Computed values

We ran r2SCAN+rVV10 on the (100) surface of Sn3O4 (space group P21/c) and found that its ionization potential (IP) is 5.3 eV. When SrSn3O4 (space group P-62c) is calculated with r2SCAN, the crystal density is 5.80 g/cm3, the energy relative to competing phases is 72 meV/atom and the cohesive energy Ec is 4.70 eV atom⁻¹.